DFT results

With r²SCAN, we obtain for the BaCu3O4 (001) surface in No. 65 (top layer a half-occupied layer of Ba, then Cu3O4) an isotropic surface stress f (tensile positive) of 0.1 N/m.
Calculations on the CaMg4Sn2 (100) surface in No. 136 (top layer a half-occupied layer of Ca, then Mg) with r²SCAN yield an isotropic surface stress f (tensile positive) of -0.1 N/m.
With r²SCAN, we obtain for the (001) surface of ScRh2Si2 in I4/mmm (ending in half a plane of Sc over Si) an isotropic surface stress f (tensile positive) of 0.2 N/m.
With r²SCAN, we obtain for the ZrPtAl (10-10) surface in No. 189 (top layer Zr, then Pt) an isotropic surface stress f (tensile positive) of 1.4 N/m.
Calculations on the HgBeS2 (100) surface in No. 33 (top layer S, then Hg) with r²SCAN yield an isotropic surface stress f (tensile positive) of 0.2 N/m.
Calculations on the Ni8Ir (110) surface in No. 139 (top layer 3 Ni, then Ni2Ir) with r²SCAN yield an isotropic surface stress f (tensile positive) of 1.1 N/m.
With r²SCAN+rVV10, we obtain for the InGa2Cl7 (010) surface in No. 33 (top layer Cl, then a half-occupied layer of Cl and Cl) an isotropic surface stress f (tensile positive) of 0.0 N/m.
With r²SCAN, we obtain for the Bi3AlO6 (130) surface in No. 36 (top layer O, then Bi) an isotropic surface stress f (tensile positive) of 0.6 N/m.
With r²SCAN, we obtain for the TaNb11 (100) surface in No. 71 (top layer TaNb11, then TaNb11) an isotropic surface stress f (tensile positive) of 2.6 N/m.
With r²SCAN, we obtain for the gamma-trititanium pentoxide (001) surface in No. 15 (top layer a half-occupied layer of Ti, then O, O, Ti and O) an isotropic surface stress f (tensile positive) of 0.2 N/m.
Calculations on the Ba2Au3 (001) surface in No. 63 (top layer Ba2Au3, then Ba2Au3) with r²SCAN yield an isotropic surface stress f (tensile positive) of 0.5 N/m.
With r²SCAN+rVV10, we obtain for the (201) surface of Y3Se4 in C2/m (ending in Se over Y) an isotropic surface stress f (tensile positive) of 0.9 N/m.
With r²SCAN+rVV10, we obtain for the C18H12CuKN2O2 (011) surface in No. 2 (top layer H (out of COH), then H (out of CH2), C (out of CuC2NH), CH (out of C4H), C (out of CH2), N, 2 H (out of CH2), 3 C (out of C4H), CuCNH (out of CuC2NH), CH (out of CH2), C, 2 C, CO (out of COH) and C2H) an isotropic surface stress f (tensile positive) of 0.1 N/m.
With r²SCAN, we obtain for the (100) surface of Mg in I4/mmm (ending in Mg over Mg) an isotropic surface stress f (tensile positive) of 1.2 N/m.
Calculations on the D0a Cu3Al (010) surface (top layer a half-occupied layer of CuAl, then 2 Cu) with r²SCAN yield an isotropic surface stress f (tensile positive) of 1.8 N/m.
With r²SCAN, we obtain for the Ag3Sn (110) surface in No. 225 (top layer Ag3Sn, then Ag3Sn) an isotropic surface stress f (tensile positive) of 1.9 N/m.
Calculations on the (010) surface of La6Si7Br3 in Pmmn (ending in La over Br) with r²SCAN yield an isotropic surface stress f (tensile positive) of 0.1 N/m.
With r²SCAN+rVV10, we obtain for the thallium chloroplatinate (111) surface in No. 225 (top layer TlCl3, then Pt) an isotropic surface stress f (tensile positive) of 0.1 N/m.
Calculations on the (011) surface of Sc2ZrN3 in Immm (ending in half a plane of Zr over N) with r²SCAN yield an isotropic surface stress f (tensile positive) of 0.7 N/m.
Calculations on the ZrPdSi (100) surface in No. 62 (top layer Zr, then Pd) with r²SCAN yield an isotropic surface stress f (tensile positive) of 0.0 N/m.
With r²SCAN, we obtain for the (101) surface of YNiSi in Pnma (ending in Y over YNiSi) an isotropic surface stress f (tensile positive) of 1.5 N/m.
Calculations on the Cd2ZnSe2S (310) surface in No. 36 (top layer CdSe, then CdZnSeS) with r²SCAN+rVV10 yield an isotropic surface stress f (tensile positive) of 0.1 N/m.
Calculations on the TaCr2 (10-10) surface in No. 194 (top layer Ta2Cr, then 2 Cr) with r²SCAN yield an isotropic surface stress f (tensile positive) of 4.3 N/m.
Calculations on the Sr3W2N6 (103) surface in No. 139 (top layer Sr, then 2 N) with r²SCAN yield an isotropic surface stress f (tensile positive) of 2.2 N/m.
With r²SCAN+rVV10, we obtain for the Ba2ZnSbP (001) surface in No. 11 (top layer Ba, then Sb) an isotropic surface stress f (tensile positive) of 0.2 N/m.
Calculations on the Sc8Ru2Ga (010) surface in No. 44 (top layer a half-occupied layer of Sc2Ga, then Sc) with r²SCAN yield an isotropic surface stress f (tensile positive) of 1.4 N/m.
Calculations on the CuCd2GaSe4 (001) surface in No. 121 (top layer a half-occupied layer of Cd, then 2 Se) with r²SCAN+rVV10 yield an isotropic surface stress f (tensile positive) of 0.2 N/m.
With r²SCAN, we obtain for the Pt5SnP (100) surface in No. 123 (top layer a half-occupied layer of Pt2Sn, then Pt3P) an isotropic surface stress f (tensile positive) of 1.7 N/m.
With r²SCAN, we obtain for the NdMnB4 (110) surface in No. 55 (top layer NdB, then B) an isotropic surface stress f (tensile positive) of 2.4 N/m.
With r²SCAN, we obtain for the α-tantalum hemicarbide (01-11) surface in No. 164 (top layer Ta, then C) an isotropic surface stress f (tensile positive) of 3.3 N/m.
With r²SCAN+rVV10, we obtain for the stannite-type Cu2HgSnTe4 (101) surface (top layer a half-occupied layer of Hg, then Te) an isotropic surface stress f (tensile positive) of 0.0 N/m.
With r²SCAN, we obtain for the Ni2Ta9S6 (10-10) surface in No. 189 (top layer a half-occupied layer of TaS2, then Ta) an isotropic surface stress f (tensile positive) of -1.1 N/m.